Calculations on Al2CS [R3m] (biaxially strained by -1% in the (0001) plane) with DFT (PBEsol) yield a V/N of 15.1 Å³ per atom.